Simulation summary

Within DFT (PBEsol), Os substituting for Fe (next to 4 Fe and 4 Si) in Fe3Si (Fm-3m) (1 in 24) is found to have a cell length a of 5.556 Å, a mean distance between the dopant and its 8 nearest neighbours of 2.471 Å and a relative change in volume per atom of 1.487 %.